DFT results

Si–N bond cleavage in SiF₃-NHBH₂ (a cluster model of SiBN) by HF₂⁻ in aqueous solution (associative attack at 1 molar etchant, with 3 more water molecules included explicitly) was studied in ωB97M-V/SMD//B3LYP-D4 (remark: this method missed its lab check), where its electronic energy of the pre-reaction complex with respect to the separated reactants equals -31.5 kJ mol⁻¹, its electronic energy of the first intermediate (adduct) relative to the separated reactants equals -89.4 kJ mol⁻¹, its electronic energy ΔE of the second TS (transfer of H) measured from the separated reactants equals -27.1 kJ mol⁻¹, its electronic energy of the adduct intermediate IM2 with respect to the separated reactants equals -38.3 kJ mol⁻¹, its electronic energy of the third transition state relative to the separated reactants (Si-O forms and Si-N breaks) equals -34.7 kJ/mol and its electronic energy of the product complex relative to the isolated reactants equals -173.3 kJ mol⁻¹.
Within ωB97M-V/SMD//B3LYP-D4, the rupture of the Ta–N bond of TaO(OH)₂-NHTaO(OH)₂ (a molecular model of the oxidised surface of tantalum nitride) by the OH⁻ anion in water (extra explicit H2O: 3, etchant: 1 mol/L, reaction type: hydrolysis) (remark: this method missed its lab check; includes the metal's uptake of water; the metal may hold too few waters; forms with a further bridge, which can be much lower, were left out) is found to have an electronic energy of the pre-reaction complex with respect to the separated reactants of -268.8 kJ mol⁻¹, an electronic energy of the Ta–N bond-breaking TS with respect to the isolated reactants of -218.9 kJ mol⁻¹ and an electronic energy of the product complex relative to the isolated reactants of -296.9 kJ mol⁻¹.
Within ωB97M-V/SMD//B3LYP-D4, Zr–O bond cleavage in Zr(OH)₃-OZr(OH)₃ (a cluster model of ZrO₂) by HF₂⁻ in aqueous solution (with 6 extra explicit water molecules and 1 M etchant, route where the new group first attaches to the metal) (remark: this method missed its lab check; includes the metal's uptake of water; the metal may hold too few waters; forms with a further bridge, which can be much lower, were left out) is found to have an electronic energy of the pre-reaction complex with respect to the separated reactants of -187.9 kJ mol⁻¹, an electronic energy of the Zr–F bond-forming first transition state with respect to the separated reactants of -168.6 kJ mol⁻¹, an electronic energy of the 1st intermediate (target bond intact, non-water ligand added to the metal) minus the sum of the electronic energies of the isolated reactants of -219.9 kJ mol⁻¹, a second-transition-state electronic energy ΔE measured from the isolated reactants (Zr–F bond making) of -184.4 kJ mol⁻¹, an E_el(INT2) − E_el(separated reactants) with the bond intact and a new non-H2O ligand on the metal of -244.4 kJ mol⁻¹ and an electronic energy of the third transition state relative to the separated reactants (Zr-O forms and Zr-O breaks) of -186.2 kJ/mol.
Within ωB97M-V/SMD//B3LYP-D4, the aqueous cleavage of the Sc-O bond of ScCl2(H2O)-OSc(OH)2(H2O) (a cluster model of Sc2O3) by F⁻ (3 further explicit waters, etchant at 1 mol/L, a path on which the metal first binds the new group) (remark: this method missed its lab check; includes the metal's uptake of water; the metal may hold too few waters; forms with a further bridge, which can be much lower, were left out) is found to have an electronic energy of the pre-reaction complex with respect to the separated reactants of -186.0 kJ mol⁻¹, an electronic energy of the Sc–F bond-forming first transition state with respect to the separated reactants of -158.2 kJ mol⁻¹, a ΔE_el of the intermediate vs. separated reactants (scissile bond intact, new non-aqua ligand on the metal) of -209.5 kJ mol⁻¹, a relative electronic energy of transition state 2 (Sc-O scission and H transfer, separated reactants as zero) of -151.2 kJ mol⁻¹ and an electronic energy of the product complex relative to the isolated reactants of -173.7 kJ mol⁻¹.
Within ωB97M-V/SMD//B3LYP-D4, the scission of the Si-N bond of Si(OH)₃-NH₂ (a Si3N4 model cluster) by HF₂⁻ in aqueous solution (associative attack at 1 molar etchant, with 6 more water molecules included explicitly) (remark: this method missed its lab check) is found to have an electronic energy of the pre-reaction complex with respect to the separated reactants of -68.7 kJ mol⁻¹, an electronic energy of the Si–F bond-forming first transition state with respect to the separated reactants of -45.7 kJ mol⁻¹, an E_el(adduct intermediate) − E_el(separated reactants) of -105.7 kJ mol⁻¹, an electronic energy of the second transition state (Si–N bond breaking) with respect to the isolated reactants of -67.8 kJ mol⁻¹ and an electronic energy of the product complex relative to the isolated reactants of -115.1 kJ mol⁻¹.
Within ωB97M-V/SMD//B3LYP-D4, aqueous-phase Si–F hydrolysis of Si(OH)₃-F by H2O (no explicit water beyond the model, etchant concentration 1 mol·L⁻¹, associative mechanism) (remark: this method missed its lab check) is found to have an electronic energy of the pre-reaction complex with respect to the separated reactants of -22.2 kJ mol⁻¹, an electronic energy of the Si–O bond-forming first transition state with respect to the separated reactants of 6.2 kJ mol⁻¹, an E_el(adduct intermediate) − E_el(separated reactants) of -6.0 kJ mol⁻¹, a relative electronic energy of transition state 2 (Si-F scission and H transfer, separated reactants as zero) of 91.9 kJ mol⁻¹ and an electronic energy of the product complex relative to the isolated reactants of 12.4 kJ mol⁻¹.
the wet HF etch of the Si-O bond in Si(CH₂CH₂CF₃)(CH₃)₂-OSiH₃, a cluster representing a silylated oxide or low-k film (associative attack at 1 molar etchant, with 3 more water molecules included explicitly) was studied in ωB97M-V/SMD//B3LYP-D4 (remark: this method missed its lab check), where its electronic energy of the pre-reaction complex with respect to the separated reactants equals -27.3 kJ mol⁻¹, its ΔE_el(separated reactants → TS1, Si–F formation + 2 H transfers) equals 40.4 kJ mol⁻¹, its E_el(adduct intermediate) − E_el(separated reactants) equals 39.8 kJ mol⁻¹, its electronic energy of TS2 (Si–O bond cleavage and 2 H transfers) relative to separated reactants equals 38.7 kJ mol⁻¹ and its electronic energy of the product complex relative to the isolated reactants equals -39.2 kJ mol⁻¹.
Si-Si oxidation in the Si(OH)₃-SiH₂OH silicon cluster model by H₂O₂(aq) (3 extra explicit H2O, [etchant] = 1 M, multistep oxidation pathway) was studied in ωB97M-V/SMD//B3LYP-D4 (remark: this method missed its lab check), where its electronic energy of the pre-reaction complex with respect to the separated reactants equals -55.0 kJ mol⁻¹, its ΔE_el(separated reactants → TS1, Si–O formation + 2 H transfers) equals 12.4 kJ mol⁻¹, its electronic energy of the first intermediate (adduct) relative to the separated reactants equals 0.0 kJ mol⁻¹, its electronic energy ΔE of the second TS (transfer of H) measured from the separated reactants equals 0.5 kJ mol⁻¹, its electronic energy of the adduct intermediate IM2 with respect to the separated reactants equals -16.5 kJ mol⁻¹ and its electronic energy of the third transition state relative to the separated reactants (Si-O forms, Si-Si breaks, O-O breaks and 2 H transfers) equals 30.7 kJ/mol.